Within r²SCAN+rVV10, the reaction Ni* + Cl* + H(Me2amd)(g) → Ni(Me2amd)* + HCl(g) (Me2amd = N,N'-dimethylacetamidinate) at the added Ni atom (originally bonded to 4 Cl) on NiCl₂(101̄4) plus one NiCl₂ unit (lateral cell area of 1.44 nm²) (remark: not checked against measurements) is found to have a reaction energy of the ligand's uptake of -0.78 eV.